- Sr2CuSi3 [#69]: DFT-r2SCAN 450 nm reflectance 43 %, 550 nm reflectance 38 %, 633 nm reflectance 37 %, 650 nm reflectance 37 %
- SrCrF6 [#12]: r2SCAN+U J_s 0.23 T
- Zr2FeAl3 [#166]: DFT-r2SCAN elastic stiffness constant C11 239 GPa, elastic stiffness constant C12 59.6 GPa, elastic stiffness constant C13 66.4 GPa, elastic stiffness constant C33 239 GPa, elastic stiffness constant C44 82.3 GPa, elastic stiffness constant C14 0.3 GPa
- Cs3NpO2Cl4 [#15]: r2SCAN+rVV10 μ_Np 1.54 μB, μ_O -0.08 μB
- Ba2NF [I41/amd]: DFT-r2SCAN first-neighbor distance r(Ba–N) 2.65 Å, first-neighbor distance r(Ba–F) 2.85 Å
- BiScTaO6 [#102]: DFT-r2SCAN first-neighbor distance r(Ta–O) 1.96 Å, first-neighbor distance r(Sc–O) 2.10 Å, first-neighbor distance r(Bi–O) 2.20 Å
- Pd8GaAs2 [Immm]: DFT-r2SCAN elastic stiffness constant C44 39.8 GPa, elastic stiffness constant C55 66.5 GPa, elastic stiffness constant C66 53.2 GPa
- CaHfSb [P4/nmm]: r2SCAN+rVV10 electronic density of states at the Fermi level N(E_F) 0.29 per eV per atom
- RbLiU2S5 [#140]: DFT-r2SCAN Li quadrupolar coupling constant C_Q (absolute value) 0.088 MHz, highest Li NQR frequency 0.044 MHz
- Cu5Au5In2 [C2/m]: DFT-r2SCAN color coordinate L* 83, color coordinate a* 5, colour coordinate b* 6, chroma in the CIE L*a*b* colour space 8
- Cs2Cu3CoF10 [P-1]: r2SCAN+U average net Bader charge per Cs atom 0.93 e, average net Bader charge per Cu atom 1.40 e, average net Bader charge per Co atom 1.56 e, average net Bader charge per F atom -0.76 e
- ScMn2B2 [I4/mmm]: DFT-r2SCAN position of the reflectivity dip 400 nm, R_min at the reflectivity dip 50 %
- CoMn2RuN4 [#1]: DFT-r2SCAN electric field gradient (EFG) V_zz at cobalt nuclei -1.37 ×10²¹ V/m², EFG asymmetry parameter η at the Co site 0.47, Co quadrupolar coupling constant C_Q (absolute value) 13.9 MHz, highest Co NQR frequency 2.92 MHz, electric field gradient (EFG) V_zz at ruthenium nuclei 4.92 ×10²¹ V/m², EFG asymmetry parameter η at the Ru site 0.87
- RbCuCl3 [#15]: r2SCAN+U+rVV10 Curie–Weiss temperature 0.20 K; vs experiment: RbCuCl3 (γ, C2): Curie-Weiss temperature -9 K (in the basal plane)
- Tl2HgSnCl4 [#12]: DFT-HSE06 theoretical E_gap 2.08 eV
- Cs2KBr3 [#164]: r2SCAN+rVV10 shifted to the HSE06 gap E_onset (direct absorption, α = 1/μm) 5.56 eV, theoretical blueshift of the absorption onset from the bandgap 0.03 eV, E_onset (direct absorption, α = 10/μm) 6.21 eV, absorption coefficient at 589 nm from direct transitions 0.00 per μm, limiting efficiency of a 0.5-micrometre-thick solar cell based on the direct absorption spectrum 0.0 %
- DyPdZn [P-62m]: DFT-r2SCAN interband contribution to ε_2 at 3 eV 10, interband contribution to ε_2 at 5 eV 6.1
- SrSc2Te4 [#63]: r2SCAN+rVV10 average net Bader charge per Sr atom 1.48 e, average net Bader charge per Sc atom 1.70 e, average net Bader charge per Te atom -1.22 e
- Rh2Ga2Ge [#164]: DFT-r2SCAN E_form -0.51 eV/atom
- Y2NiIr4Ge3 [#115]: DFT-r2SCAN elastic stiffness constant C11 242 GPa, elastic stiffness constant C12 134 GPa, elastic stiffness constant C13 152 GPa, elastic stiffness constant C33 254 GPa, elastic stiffness constant C44 47.7 GPa, elastic stiffness constant C66 74.1 GPa
- Hf2AlGe4 [#115]: DFT-r2SCAN E_form -0.35 eV/atom
- CsFe(SO4)2 [#164]: r2SCAN+U E_form -1.77 eV/atom
- SrRu2Zn2C [#123]: DFT-r2SCAN theoretical E_gap 0.00 eV
- YMgAlS4 [#74]: DFT-r2SCAN electric field gradient (EFG) V_zz at aluminum nuclei -0.74 ×10²¹ V/m², EFG asymmetry parameter η at the Al site 0.74, Al quadrupolar coupling constant C_Q (absolute value) 2.61 MHz, highest Al NQR frequency 0.722 MHz
- Pd5Te [#12]: DFT-r2SCAN bulk modulus B 152 GPa
- BaLa2Se4 [#62]: r2SCAN+rVV10 conduction-band density-of-states effective mass 0.64 m_0, electron effective density of states (Nc) at room temperature 1.3e+19 cm⁻³, energy distance from the lowest conduction band to the next 0.23 eV, effective hole mass 1.2 m_0, valence-band density-of-states effective mass 1.3 m_0, VB effective density of states at room temperature 3.8e+19 cm⁻³
- BaRu3Ge6 [Cmcm]: DFT-r2SCAN Ba 5p orbital occupancy per atom 5.9, Ba 5p-band center vs. E_F (occupied states) -13.56 eV, Ru 4d orbital occupancy per atom 7.5, Ru 4d-band center vs. E_F (occupied states) -2.63 eV, Ge 4s orbital occupancy per atom 1.5, Ge 4s-band center vs. E_F (occupied states) -8.44 eV
- Sr2MgNiIn6 [#164]: DFT-r2SCAN width of the hyperbolic frequency range 0.00 eV, ⟨ε_2^inter⟩ (800–2500 nm) 40
- Rb3Pb2PaO6 [#164]: DFT-r2SCAN mean Bader atomic volume of rubidium 25.6 Å3, mean Bader atomic volume of lead 31.9 Å3, mean Bader atomic volume of protactinium 15.6 Å3, mean Bader atomic volume of oxygen 16.2 Å3
- Na2BaPu2O7 [#139]: DFT-r2SCAN spacing between the uppermost valence band and the next one of like spin 0.01 eV
- BiAsSe3 [#160]: r2SCAN shifted to the HSE06 gap with spin–orbit coupling theoretical blueshift of the absorption onset from the bandgap 0.10 eV, E_onset (direct absorption, α = 10/μm) 1.32 eV, absorption coefficient at 589 nm from direct transitions 65 per μm, limiting efficiency of a 0.5-micrometre-thick solar cell based on the direct absorption spectrum 13.6 %
- ScIr2Al2 [#127]: DFT-r2SCAN maximum ρλ over the transport axes 14.0 ×10⁻¹⁶ Ω m², transport spin polarisation 3 %